| crystal | symmetry | case | method | remark | result |
|---|---|---|---|---|---|
| silanol-terminated SiO$_{2}$ (α-cristobalite, (101) face) with 4.9 single ≡Si–OH sites per nm² | - | surface O atom (bonded to Si, and to Fe of the adsorbate; 0.3 Å below the adsorbate-free surface's top heavy atom) beside the adsorbed product of the step O-Fe(C5H5)* + H2O → O-Fe(OH)* + CpH (earlier: FeCp2 binds at O-H and loses Cp as CpH), surface concentration Γ = 0.61 nm⁻² | r2SCAN ΔSCF on r2SCAN+rVV10 geometries | its lab check passed, but had no case like this; the product may have lower forms; less sure, as electrons probably drifted into a level that the hole pulls down | BE(O 1s) relative to E$_{vac}$ of the surface prior to adsorption (single-line experimental calibration) 536.30 eV; ΔBE(O 1s) vs. the substrate peak -1.68 eV; O 1s core-level shift from the substrate line (final-state part only) -0.47 eV |
| wurtzite AlN | P6$_{3}$mc | iridium substituting for aluminum (Ir$_{Al}$), charge 0, spin 1, about C3v symmetry, nucleus: Al with 4 N at 1.88 to 1.91 Å, 3.21 Å from the atom with the most spin, mean of 3 alike | r2SCAN on HSE06 geometries | the isotropic part lacks core polarization | isotropic ²⁷Al HFCC 6.52 MHz; axial part b of the aluminum-27 hyperfine interaction (A∥ = A$_{iso}$ + 2b) 0.59 MHz |
| H interstitial in amorphous In-Ga-O (In:Ga = 1:1) | - | 180-atom supercell, sample 2, E$_{F}$ at the CBM, referenced to ½H$_{2}$ | HSE06 | a learned potential made the glass; the activation energy is too high, to judge by measurements | formation energy of the most stable site plus percolation barrier for migration, charge +1 0.22 eV |
| fluorinated anatase TiO$_{2}$ (101) slab with 10.3 F atoms per square nanometre | - | top Ti atom (originally bonded to 4 O and 2 F) carrying 1 HCOO (the surface has 1 F fewer), 1.16 nm² slab cell | r2SCAN+rVV10 | - | Bader charge of the Ti atom 2.40 e; total Bader charge of the ligands -0.60 e; Ti atom outward displacement 0.01 Å; minimum bond length of the Ti atom to the surface 1.94 Å; number of unbroken bonds between the Ti atom and the surface 4 |
| solid Cd(C6H12N2)(Me)2 (C6H12N2 has SMILES C1CN2CCN1CC2) | - | crystalline molecular solid, Pnma symmetry, primitive-cell Z = 4 | PBE0-D4//rev-vdW-DF2 | the same calculation in rev-vdW-DF2 missed its lab check on differences between like compounds | ΔE$_{sub}$ (static, no vibrations) 105.0 kJ mol⁻¹; heat of sublimation at 298 K 99.8 kJ mol⁻¹; D4 London dispersion contribution to the sublimation energy (no vibrations) 90.0 kJ mol⁻¹ |
| WSi$_{2}$ | I4/mmm | beryllium substituting for silicon (Be$_{Si}$), element-rich limits at μ$_{i}$ = μ$_{i}$(pure element) or where a vacancy formation energy reaches zero, other compounds neglected | optB86b-vdW on r2SCAN geometries | not checked against measurements; may not be converged with the cell's size | defect formation energy of dissolved Be, W-rich chemical potentials, bulk Be reference -0.26 eV; defect formation energy of dissolved Be, Si-rich chemical potentials, bulk Be reference 0.20 eV |
| SiH$_{2}$I$_{2}$(a) → SiHI$_{2}$(a) + H(a) on Si-terminated NbSi$_{2}$(10$\bar{1}$2) predosed to a coverage of 9.1 Cl atoms/nm² | - | slab cell with a surface area of 1.53 nm² | harmonic transition-state theory on RPBE//rev-vdW-DF2 | the layer has a lower arrangement that the search missed; the surface itself rearranges; counts from the reactant's rearranged layer; the top may be too high, as its layer is in a higher form than the reactant's; the search may have missed a lower arrangement of the layer; may include a further rebuilding of the surface | log10 of the reactive uptake coefficient at 300 °C, excluding site blocking by the layer -28.5 |
| substitutional Nb_Hf in a Mo(110)/m-HfO$_{2}$(010)/Mo(110) stack with 5.6 excess O atoms per nm² | - | interface #2, 10.5 Å from the electrode's outermost atomic layer, in the monoclinic phase of HfO$_{2}$, CN = 7 (O), 9.4×10¹³/cm² | LAK | one site in one model; a level is partly filled, so the charge isn't a whole one | number of electrons the electrode gains from the defect, from Bader analysis 0.02; Bader charge of the Nb atom 2.58 e |
| the reaction HCHO* → CH2* + O* on Ru(0001) precovered with 5.9 C2H5 per nm² | - | 1.02 nm² cell | rev-vdW-DF2 | this method missed its lab check on clean surfaces' barriers; the layer rearranges into a higher form than its reference, and a lower one may exist | reverse barrier referenced to the products adsorbed separately 1.98 eV |
| corundum (Al$_{2}$O$_{3}$) | - | hafnium–fluorine complex (Hf$_{Al}$–F$_{O}$), charge -1, spin 1/2, about C1 symmetry, nucleus: Al with 1 F at 1.76 Å and 5 O at 1.93 to 2.01 Å, 3.01 Å from the atom with the most spin | DD-PBE0 on HSE06 geometries | - | ²⁷Al quadrupolar coupling constant -4.86 MHz; spin-up minus spin-down electron count in the atom's Voronoi cell 0.071 electrons |
| Ni(tmeda)Cl2 adsorbed on Al/Ni-terminated NiAl(110) precovered with 3.0 CH3CH(CH2)CH3 per nm² | - | 1.64 nm² cell, tmeda: tetramethylethylenediamine | RPBE//rev-vdW-DF2 | the same calculation in rev-vdW-DF2 missed its lab check on clean surfaces; may be bound too weakly, as this method favours another spin | surface binding energy of the adsorbate, E$_{b}$ (negative if bound) 0.80 eV; coverage-induced change in adsorption energy from the clean surface (positive if weaker) 0.88 eV |
| V$_{2}$AlC | P6$_{3}$/mmc | rhodium substituting for vanadium (Rh$_{V}$) | RPBE on r2SCAN geometries | not checked against measurements | defect formation energy of dissolved Rh, chemical potentials fixed by bulk Rh and bulk V 1.22 eV |
| amorphous In-Ga-Zn-O (In:Ga:Zn = 1:3:2) | - | Zn atom (bonded to 4 O at 1.94 to 2.15 Å), melt-quench model no. 8, without defects | LAK on r2SCAN geometries | such values missed their lab check; a learned potential made the glass | C_Q (e²qQ/h) of ⁶⁷Zn 23.8 MHz |
| outward diffusion of O at the Si-terminated C49-TiSi2(021) surface | - | axes a < c < b, 1.2 O atoms/nm², from its most stable site up to 2.37 Å deep to that on the surface | BEEF-vdW + harmonic transition-state theory on rescaled rev-vdW-DF2 geometries and vibrations | not checked against measurements; the real surface would probably be partly covered by its own adatoms; metastable, as a structure with a displaced host atom lies lower; the saddle leads to a state with a displaced host atom | lg(k/s⁻¹) at 200 °C 9.6; lg(k/s⁻¹) at 300 °C 10.2; lg(k/s⁻¹) at 400 °C 10.6 |
| rutile SnO$_{2}$ | P4$_{2}$/mnm | calcium substituting for tin (Ca$_{Sn}$), net magnetization 2 μB (q = +2), 3 μB (q = +1), metastable geometry for q = +2 | DD-r2SCAN | may be a broken-symmetry spin state; the spin is unsure; such values missed their lab check | vertical PL energy, conduction band electron captured by the defect at q = +2 2.03 eV; E$_{abs}$ for hole photoemission to the valence band from q = +2 (vertical) 1.96 eV |
| baddeleyite-type HfO$_{2}$ | - | interstitial carbon (C$_{i}$), charge state q = 0 | r2SCAN + T-matrix | not checked against measurements; the host's anharmonic force constants fit less well than usual; its structure depends on the supercell's size | minimum resonant phonon-scattering frequency, sharp or broad, from the phase shifts δ(ω) 5.3 THz |
| the reaction CHC* → CH* + C* on Al/Cu-terminated θ-CuAl2(101) | - | - | RPBE//rev-vdW-DF2 | the saddle has no imaginary mode on a rigid slab; the surface itself rearranges | barrier height from the adsorbed reactant to the transition state 1.16 eV |
| hexacoordinate site on the (01$\bar{1}$2) face of GaF$_{3}$ | - | top Ga atom (originally bonded to 6 F) carrying 2 Br (the surface has 2 F fewer), 2.01 nm² slab cell | r2SCAN+rVV10 | a state may be metastable | Bader charge of the Ga atom 1.97 e; total Bader charge of the ligands -0.84 e; Ga atom outward displacement -0.01 Å; minimum bond length of the Ga atom to the surface 1.88 Å; number of unbroken bonds between the Ga atom and the surface 4 |
| beta-ZrF$_{4}$ (100) | - | ligand transfer F* + Ga(CH3)3 → CH3* + GaF(CH3)2, which hands CH3 to a top Zr atom (originally bonded to 6 F), 1.54 nm² slab cell | ωB97M-V//r2SCAN+rVV10 | r2SCAN+rVV10 missed its lab check on barriers; a higher saddle may lie on the way; a lower path may exist | barrier height measured from the adsorbed state 0.12 eV; E$_{TS}$ − E$_{separated}$ reactants -0.75 eV; E$_{a}$,rev (from the adsorbed products) 0.23 eV |
| gaseous OsI2 | - | name: osmium diiodide | binary-encounter-Bethe (BEB) theory on G0W0 levels//ωB97X-D3(BJ) | not checked against measurements | maximum total electron-impact ionization cross section 17.1 Å²; electron energy at which the ionization cross section peaks 56 eV |
| the gas-phase oxidative addition RhH(CO)3 + SiHCl3 → RhH2(SiCl3)(CO)3 | - | - | ωB97X-D3(BJ) | - | ΔS of reaction at 1 bar and 298 K -175.7 J/(mol K); ZPE contribution to the enthalpy of reaction 4.8 kJ mol⁻¹ |
| reaction MoCp(CO)2(NO)* → Mo(cyclo[CCHCHCHCH])(CO)2(NO)* + H* on Mo(110) precovered with 9.1 NH per nm² | - | slab cell with a surface area of 1.75 nm² | RPBE//rev-vdW-DF2 | the layer has a lower arrangement that the search missed; the barrier may be too high, as the path starts above the reactants' lowest state | barrier height from the adsorbed reactant to the transition state 2.39 eV; E$_{a}$,app (from the gas-phase reactant) 0.22 eV; coverage-induced shift of the transition-state energy from its clean-surface value, both relative to the gas phase 1.41 eV |
| Sn_5 on clean β-Si$_{3}$N$_{4}$(0001) | - | lowest-lying isomer found, unreacted with the support | rev-vdW-DF2 | the same calculation in r2SCAN+rVV10 missed its lab check; the program warned about an electronic state; the surface is metastable, as it has a lower form | binding energy per atom relative to free atoms (positive = bound) 4.36 eV |
| Sb-substituted 2H-MoSe$_{2}$ (P63/mmc, 2.08% of Se replaced, N_Sb = 6.7×10²⁰ cm⁻³) | - | ordered uncharged dopants in a bulk layered crystal, r2SCAN+rVV10-optimized lattice of the undoped material, spin-orbit effects ignored | HSE06 on r2SCAN+rVV10 geometries | not checked against measurements | free holes per dopant 1; calculated band gap E$_{g}$ of the undoped host 1.388 eV |